First-principles data

1. intermetallic FeCo6Ni (No. 225): r2SCAN volume 10.9 Å³ per atom
2. Ta3Mo3N4 (Amm2): r2SCAN volume 11.6 Å³ per atom
3. LaCrO4 (lanthanum chromium oxide) (No. 141): r2SCAN+U volume 15.0 Å³ per atom
4. HfTi3O8 (hafnium titanium oxide) (No. 115): r2SCAN+U volume 12.1 Å³ per atom